Compound; System; Method; Remark; Core-level Sn 3d binding-energy shift (relative to Sn on Hf's site at charge 0) [eV]
m-HfO2; Sn-for-Hf substitution neighboring a W-for-Hf substitution, charge +2, atom: Sn with 6 O at 2.01 to 2.16 Å, part of the defect; PBEsol ΔSCF on r2SCAN geometries; such values missed their lab check, which had only other elements; 0.35